Computed values

formula  symmetry  case  method  remark  result
o-hafnia  Pca2_1, orthorhombic  (Al_Hf + Si_Hf) complex, charge 0, spin 1/2, about C1 symmetry, nucleus: Hf with 7 O at 2.04 to 2.25 Å, 2.25 Å from the atom with the most spin  r2SCAN on HSE06 geometries  a lower, rearranged state exists; the electron may be partly the host's own  net spin on the atom (in its Voronoi cell) -0.008 electrons
the reaction Sc(acac)3* → Sc(CH3C(O)CHC(CH2)O)(acac)2* + H* on Al/Sc-terminated Al3Sc(111) precovered with 6.9 H per nm²  -  2.03 nm² cell, acac: acetylacetonate  r2SCAN+rVV10//rev-vdW-DF2  the same calculation in rev-vdW-DF2 missed its lab check on clean surfaces' barriers; the search may have missed a lower arrangement of the layer  activation barrier from the adsorbed reactant 1.00 eV; energy of the transition state less that on the clean surface, both relative to the gas 1.11 eV
gallium nitride  -  (B_Ga + Mn_Ga) complex, charge +2, spin 1, about Cs symmetry, nucleus: Ga with 4 N at 1.92 to 2.00 Å, 3.16 Å from the atom with the most spin, mean of 2 alike  DD-PBE0 on HSE06 geometries  the isotropic part lacks core polarization  isotropic ⁶⁹Ga hyperfine coupling a 30.2 MHz; axial ⁶⁹Ga hyperfine coupling b (A∥ = a + 2b) 2.25 MHz
a-Ga2O3  -  Ga atom (neighbours O at 1.82, 1.85 and 1.93 Å; nearest metal Ga at 2.61 Å; 3.27 Å from the defect) with the most spin in its sphere at an O vacancy holding one H (charge 0; as H on metal; the missing O was bonded to 3 Ga; nearest metals Ga at 1.5 Å, Ga at 2.0 Å, Ga at 3.0 Å, Ga at 3.2 Å and Ga at 3.3 Å)  DFT (r2SCAN)  not checked against measurements; a learned potential made the glass; this method's Ga and In couplings were 30 to 70% too small in two measured radicals; the isotropic part lacks core polarization; this form is never the stable one in HSE06  isotropic ⁶⁹Ga hyperfine coupling 2003 MHz; principal ⁶⁹Ga hyperfine value (smallest in size) 1937 MHz; principal ⁶⁹Ga hyperfine value (middle in size) 1940 MHz; principal ⁶⁹Ga hyperfine value (largest in size) 2134 MHz
zinc oxide  -  Bi_Zn, spin state with total moment 1 μB for defect charge +2 and 0 μB for defect charge +1  HISS  from an extrapolated curve; such barriers missed their lab check, and real ones can be far lower  classical capture barrier from the configuration-coordinate curves (electron capture at charge +2) 1.01 eV
wurtzite AlN  P63mc  Sc on Al's site next to Ti on Al's site, charge -1, spin 1, about Cs symmetry, nucleus: N with 2 Al at 1.81 Å, 1 Ti at 2.03 Å and 1 Sc at 2.05 Å, 2.03 Å from the atom with the most spin  PBEsol on HSE06 geometries  -  isotropic ¹⁴N hyperfine coupling a -2.77 MHz; axial ¹⁴N hyperfine coupling b (A∥ = a + 2b) -0.51 MHz; quadrupole coupling eQVzz/h of ¹⁴N 0.68 MHz; net spin on the atom (in its Voronoi cell) 0.062 electrons
reactant-side complex on the gas-phase abstraction pathway from Ga(C2H5)3 + Br to Ga(C2H4)(C2H5)2 + HBr  -  multiplicity = 2  ωB97X-D3(BJ)  -  C-H distance (bond that the reaction breaks) 1.10 Å; C-H Mayer bond order (bond that the reaction breaks) 0.96; Br-H distance (bond that the reaction forms) 3.20 Å; Br-H Mayer bond order (bond that the reaction forms) 0.00
Ga_Si defect near the interface of SiO2 with the polar faces of Al0.25Ga0.75N  -  5.8 Å into the amorphous SiO2 from interface 2, the N face, (000-1), of Al0.25Ga0.75N against SiO2, at a site bonded to 4 O, Fermi level at the VBM of Al0.25Ga0.75N, against α-Ga and Si  hybrid DFT (HSE06)  one site in one model; a hybrid's energy for a metal is a doubtful reference; not checked against measurements  formation energy (charge 0) 5.61 eV; formation energy (charge -1) 6.32 eV
amorphous In-Zn oxide (In:Zn = 5:1)  -  nearest metal to an H on metal at an O vacancy holding one H (charge -1; with two electrons trapped on metals)  HSE06 on r2SCAN geometries  such values missed their lab check, which had only other elements; a learned potential made the glass; most sites may ionize in a larger cell; some sites aren't minima in HSE06; most sites are probably less stable than at charge +1  size of the quadrupole coupling C_Q of ¹¹⁵In (mean over 11 sites where that is In) 311 MHz; size of the quadrupole coupling C_Q of ¹¹⁵In (lowest of 11 sites where that is In) 160 MHz; size of the quadrupole coupling C_Q of ¹¹⁵In (highest of 11 sites where that is In) 448 MHz; scatter (1σ) of the size of the quadrupole coupling C_Q of ¹¹⁵In (over 11 sites where that is In) 107 MHz; size of the quadrupole coupling C_Q of ¹¹⁵In (mean over the 7 sites where it's bonded to 4 O and 1 H) 342 MHz; size of the quadrupole coupling C_Q of ¹¹⁵In (mean over the 3 sites where it's bonded to 5 O and 1 H) 194 MHz
the reaction MoBr4* + H* → MoBr3* + HBr* on Mo/Si-terminated tetragonal MoSi2(110)  -  -  optB88-vdW//rev-vdW-DF2  the same calculation in rev-vdW-DF2 missed its lab check; the saddle is only one stage's, and another may be higher; DFT didn't follow the whole path; the saddle is mainly another motion than the bond's breaking  activation barrier from the separately adsorbed reactants 2.01 eV
the reaction Ni(iPr-dad)2(g) + 12 HCOOH(g) → Ni(s) + 4 HCN(g) + 24 CO(g) + 26 H2(g)  -  iPr-dad: 1,4-diisopropyl-1,4-diazabutadiene  rev-vdW-DF2  this method missed its lab check, putting depositions too far uphill  electronic reaction energy 39.52 eV; reaction free energy with each gas at 1 bar (200 °C) 5.25 eV; reaction free energy with each gas at 1 bar (300 °C) -0.46 eV; reaction free energy with each gas at 1 bar (400 °C) -6.22 eV
Mo–O bond cleavage in MoO2(OH)-OMoO2OH (a cluster model of MoO3) by H3PO4 in aqueous solution  -  no added explicit waters, c(etchant) = 1 mol dm⁻³, path starting with coordination of the new group to the metal  r2SCAN-D4/SMD//B3LYP-D4  this method missed its lab check; includes the metal's uptake of water; the metal may hold too few waters; forms with a further bridge, which can be much lower, were left out  Gibbs energy of the product complex relative to the separated reactants (25 °C) 6.3 kJ/mol
Si vacancy near the SiO2/Si0.75Ge0.25(110) interface (Si0.75Ge0.25 strained to Si)  -  8.7 Å into Si0.75Ge0.25 from interface no. 1, site having 3 Ge and 1 Si atoms as bonding partners  TASK  one site in one model; not converged with the cell's size; the same calculation in HSE06 missed its lab check  effective correlation energy U (charge +1) 0.19 eV; effective correlation energy U (charge 0) 0.80 eV
gas-phase abstraction reaction of Zn(C2H5)2 with NH2 to give Zn(CH3CH)(C2H5) and NH3  -  -  r2SCAN-D4//ωB97X-D3(BJ)  -  reaction enthalpy at 298 K -53.7 kJ/mol
non-crystalline In–Ga–Zn oxide with [In]:[Ga]:[Zn] = 1:1:2  -  O atom (bonded to 1 Ga and 2 Zn; 3.51 Å from the defect) at an O vacancy (charge 0; the missing O was bonded to 1 In, 1 Ga and 2 Zn; nearest metals Zn at 1.8 Å, In at 1.9 Å, Zn at 1.9 Å, Ga at 2.5 Å and Zn at 3.4 Å)  DFT (r2SCAN)  such values missed their lab check; a learned potential made the glass  quadrupole coupling C_Q of ¹⁷O 4.35 MHz; field-gradient asymmetry η 0.31
a Ge dangling bond (backed by two Si and one Ge) near the interface of SiO2 on relaxed Si0.25Ge0.75(001)  -  1.4 Å into the Si0.25Ge0.75 from interface 1, total charge 0, reaction: Ge• + HCl → Ge-Cl + H  r2SCAN+rVV10  one path at one site in one model; the released atom ends up bonded, not free; not checked against measurements  energy of the initial state relative to the neutral dangling bond alone and HCl in the gas 0.27 eV; energy of the transition state relative to the neutral dangling bond alone and HCl in the gas 1.17 eV; energy of the final state relative to the neutral dangling bond alone and HCl in the gas 0.10 eV
reaction Ir(hfac)(CO)2(g) + 10 H2O(g) → Ir(s) + 7 CO2(g) + 15/2 H2(g) + 6 HF(g)  -  hfac: hexafluoroacetylacetonate  optB88-vdW//rev-vdW-DF2  this method missed its lab check, putting depositions too far uphill  electronic reaction energy -0.51 eV; reaction free energy with each gas at 1 bar (200 °C) -7.64 eV; reaction free energy with each gas at 1 bar (300 °C) -8.80 eV; reaction free energy with each gas at 1 bar (400 °C) -9.98 eV
Ru  P63/mmc  Sb migration by the vacancy mechanism, on Ru's site, paired with a vacancy of Ru  RPBE on r2SCAN geometries  not checked against measurements  migration barrier (within the (001) plane) 2.32 eV; upper bound on the migration barrier (in all three dimensions) 2.34 eV; top of the highest hop in which the guest moves (above the lowest guest-vacancy pair) 0.78 eV; solute-vacancy binding energy (positive if they attract) 0.65 eV
the reaction Al(CH3CH(CH2)CH3)(hfac)* → Al(CH3CH(CH2)CH3)* + hfac* on Al/Cu-terminated θ-CuAl2(101)  -  hfac: hexafluoroacetylacetonate  rev-vdW-DF2  this method puts whole depositions too far uphill; the surface itself rearranges  reaction energy (each species adsorbed separately) 0.92 eV
cubic diamond (carbon)  -  Be_C, 1 × 10^20 defects per cm^3, each with charge +1 and 3 unpaired electrons, no phonon scattering by free carriers  PBEsol (partly with r2SCAN force constants) + T-matrix and Boltzmann transport  the same calculation in r2SCAN missed its lab check on dopants that give free carriers; leaves out scattering by the defect's spin or reorientation; from a small supercell, whose images affect the defect strongly  lattice thermal conductivity at 200 K 1810 W/(m K); lattice thermal conductivity at 400 K 653 W/(m K); lattice thermal conductivity at 600 K 491 W/(m K)
(0001) face of alpha-quartz SiO2 bearing 9.7 geminal silanols per square nanometer  -  etch step (*O)SiF3 + HF(g) + MeOH(g) → *OH + CH3OH(g) + SiF4(g) (HF breaking the last Si-O back bond, with MeOH as the proton's relay; once the site has reacted with 1 HF), supercell cross-section 1.44 nm²  transition-state theory on HSE06-D3(BJ)//r2SCAN+rVV10  r2SCAN+rVV10 missed its lab check on barriers  log10 of the rate constant of crossing the barrier in s⁻¹ (from the adsorbed state, 25 °C) -11.8; log10 of the rate constant of crossing the barrier in s⁻¹ (from the adsorbed state, 250 °C) -2.6; log10 of the rate constant of crossing the barrier in s⁻¹ (from the adsorbed state, 600 °C) 2.3
non-crystalline In–Ga–Zn oxide with [In]:[Ga]:[Zn] = 2:1:2  -  O atom (bonded to 1 In, 1 Ga and 2 Zn; 3.51 Å from the defect) at an O vacancy (charge +2; the missing O was bonded to 2 In and 1 Zn; nearest metals In at 2.3 Å, Zn at 2.6 Å, Zn at 2.8 Å, In at 2.9 Å and Zn at 3.2 Å)  HSE06 on r2SCAN geometries  such values missed their lab check; a learned potential made the glass  quadrupole coupling C_Q of ¹⁷O 1.16 MHz
RhH(CO)4* dissociation into RhH(CO)3* and CO* on O-precovered Rh(111) (7.9 O/nm²)  -  cell cross-section 1.01 nm^2  optB88-vdW//rev-vdW-DF2  the same calculation in rev-vdW-DF2 missed its lab check on clean surfaces' barriers; a ligand is bound by another atom than usual; the layer rearranges into a higher form than its reference, and a lower one may exist; an adsorbed state may be short-lived; it may split as it lands; the search may have missed a lower arrangement of the layer; no saddle, and the path may rise further  energy of the proposed path's top above the adsorbed reactant 0.12 eV
Hf2Si2O5N2 (amorphous)  -  reaction Si-O + NH3 → Si-NH2 + H-O of one molecule with one Si-O bond, at one 1.61 Å bond picked for a low product, with the attacked Si bonded to 3 O and 1 N, and the leaving O to 1 Si and 1 Hf at an angle of 97° to the bond, with the molecule beside it, before it reacts  r2SCAN+rVV10  a learned potential made the glass; other bonds change too  distance from the attacked Si to the leaving O 1.61 Å; distance from the attacked Si to the molecule's N 3.45 Å; distance from the molecule's N to the transferred H 1.02 Å; distance from the leaving O to the transferred H 2.82 Å
[Pb(CH2N5)(OH)(H2O)3] in aqueous solution  -  roughly square pyramidal, singlet, ligand bound by 1 ring N; ligand, in any protonation state: 5-aminotetrazolate  B3LYP-D4/C-PCM with 12 explicit outer waters  -  mean bond length from Pb to the ligand's ring N 2.600 Å; mean bond length from Pb to hydroxide 2.259 Å; mean bond length from Pb to water 2.730 Å; number of hydrogen bonds donated to the outer waters 6; number of hydrogen bonds accepted from the outer waters 8
m-zirconium dioxide  -  Bi_Zr, spin state with total moment 1 μB for defect charge 0 and 0 μB for defect charge -1  hybrid DFT (HSE06)  one charge is never the lowest (negative U); such values missed their lab check  emission width at 0 K (electron capture at charge 0) 0.59 eV
non-crystalline In–Ga–Zn oxide with [In]:[Ga]:[Zn] = 1:1:4  -  O atom (bonded to 1 In, 1 Ga and 2 Zn; 3.77 Å from the defect) at interstitial H (charge -1; as a hydroxyl; nearest metals Zn at 2.5 Å, In at 2.6 Å, Zn at 2.9 Å, In at 2.9 Å and Zn at 3.4 Å)  DFT (r2SCAN)  not checked against measurements; a learned potential made the glass; metals trap two of the electrons, and in HSE06 such forms are almost never as stable as charge +1; includes a lasting rearrangement of the glass; without the cell's charged background, about 0.2 eV higher per unit of positive charge; with the core hole its sign may differ  initial-state O 1s binding-energy shift (relative to its element's mean in the defect-free film) 0.25 eV; initial-state O 1s binding-energy shift (relative to the same atom without the defect) -0.05 eV
α-Al2O3(0001) slab with a fluorinated surface holding 10.2 F per nm²  -  ligand transfer F* + BCl3 → Cl* + BFCl2, which hands Cl to a top Al atom (originally bonded to 2 O and 2 F; already with 1 Cl in place of as many F), 1.37 nm^2 surface supercell  transition-state theory on HSE06-D3(BJ)//r2SCAN+rVV10  r2SCAN+rVV10 missed its lab check on barriers; a lower path may exist; the saddle may be that of another motion; the starting surface has a lower form  log10 of the rate of crossing the barrier in s⁻¹ (from the gas at 1 Torr, per free site, 150 °C) -23.1; log10 of the rate of crossing the barrier in s⁻¹ (from the gas at 1 Torr, per free site, 250 °C) -18.6; log10 of the rate of crossing the barrier in s⁻¹ (from the gas at 1 Torr, per free site, 350 °C) -15.6; log10 of the rate constant of crossing the barrier in s⁻¹ (from the adsorbed state, 150 °C) -16.6; log10 of the rate constant of crossing the barrier in s⁻¹ (from the adsorbed state, 250 °C) -11.0; log10 of the rate constant of crossing the barrier in s⁻¹ (from the adsorbed state, 350 °C) -7.3
gallium phosphide  -  (O_P + O_P) complex, charge +2, C2v symmetry, local vibrational mode: the 2nd highest of 6 found about its light atoms, shared by the defect's O and O  RPBE at r2SCAN's lattice  -  harmonic wavenumber (64-site cell, one k-point) 410 cm-1
reaction H2O2 + GeF(OH)2(GeH3) → H2O + GeF(OH)2(OGeH3) in aqueous solution  -  pure water as a continuum only, non-dissociated solutes at 1 mol/L  PBE0-D3(BJ)/SMD//B3LYP-D4  checked against only a few measurements  Gibbs energy of reaction at 25 °C -338.2 kJ/mol
(0001)-oriented beta-Si3N4 with surface concentrations of 6.0 NH2/nm2 and 6.0 NH/nm2  -  reaction N-SiH2(SiH3)* + NH3 → N-SiH2(NH2)* + SiH4 (co-reactant's ligand exchange; following N-H* + Si3H8 → N-SiH2(SiH3)* + SiH4; the grafted Si is bonded to one NH of the surface), slab area 1.50 nm² per cell  HSE06-D3(BJ)//r2SCAN+rVV10  -  lowest unoccupied level of the slab (after the step, with any gaseous product gone, relative to vacuum) -0.80 eV
polar orthorhombic (Pca21) ZrO2 with Sr on 3.12% of the cation sites and Nb on 6.25% of the cation sites  -  stress-free, one quasi-random Zr29Nb2SrO64 cell, uniform polarization reversal with the polar and spacer layers swapping roles  DFT (r2SCAN)  not checked against measurements  switching barrier 31.4 meV per formula unit; energy of the reversed state relative to the start, with the dopants left in place -1.0 meV per formula unit; spontaneous polarization (half the charge switched along c) 51.2 μC/cm²